Simulation summary

rhombohedral SrRh2Ga in R-3m / r²SCAN / perceptual lightness L* 82 / CIELAB red-green coordinate a* -1 / yellowness (b*) 7 / CIELAB chroma C* 7